DFT results

HSE06 run on bixbyite indium(III) oxide (space group Ia-3, #206), vanadium on the In site, charge +1, spin 1/2, on the In site with 6 O at a mean 2.19 Å, about C2 symmetry, nucleus: In with 6 O at 2.15 to 2.35 Å, 3.37 Å from the atom with the most spin, mean of 2 alike (remark: the isotropic part lacks core polarization) finished: isotropic ¹¹⁵In hyperfine coupling a = 40.1 MHz, axial ¹¹⁵In hyperfine coupling b (A∥ = a + 2b) = 0.81 MHz
HSE06 run on zinc blende indium phosphide, complex formed by P on the In site and P on the In site, charge +1, spin 1/2, about C1 symmetry, nucleus: In with 4 P at 2.54 to 2.67 Å, 2.55 Å from the atom with the most spin (remark: this charge is never the stable one; the isotropic part lacks core polarization) finished: isotropic ¹¹⁵In hyperfine coupling a = 175 MHz, axial ¹¹⁵In hyperfine coupling b (A∥ = a + 2b) = 11.1 MHz
PBEsol on HSE06 geometries run on monoclinic IGZO (InGaZnO4) (space group P2/m, #10), complex formed by N on the O site and N on the O site, Ga and Zn ordered in rows, charge -1, spin 1/2, on the O site with 2 Ga and 2 Zn at a mean 2.03 Å and the O site with 2 Ga and 2 Zn at a mean 2.03 Å, about C1 symmetry, nucleus: In with 6 O at 2.15 to 2.22 Å, 3.23 Å from the atom with the most spin (remark: the isotropic part lacks core polarization) finished: isotropic ¹¹⁵In hyperfine coupling a = -22.8 MHz, axial ¹¹⁵In hyperfine coupling b (A∥ = a + 2b) = -0.16 MHz